Fe(C3H6O)2(SCN)2 (space group P-1) | r2SCAN+rVV10 | m$_e$*: 2.60 m_e
KSrB$_5$O$_9$ (space group P2$_1$/c) | DFT (r2SCAN) | B–O nearest-neighbor distance: 1.34 Å | Sr–O nearest-neighbor distance: 2.53 Å | K–O nearest-neighbor distance: 2.65 Å
Sr$_2$In$_3$Bi$_2$ (space group C2/m) | r2SCAN+rVV10 | elastic tensor component C$_{46}$: 3.0 GPa
VZn$_2$ (space group I4/mmm) | DFT (r2SCAN) | mean Bader effective charge Q$_B$ of V: 0.62 e | mean Bader effective charge Q$_B$ of Zn: -0.31 e